DFT-r2SCAN gives Ta2IrPd6 (C2/m) a ρ × λ (worst axis) of 21.1 ×10⁻¹⁶ Ω m². DFT-r2SCAN gives TaCoRhCu (Pmmm) an abs(CQ) for Cu of 12.7 MHz and a highest pure quadrupole resonance frequency of copper of 7.05 MHz.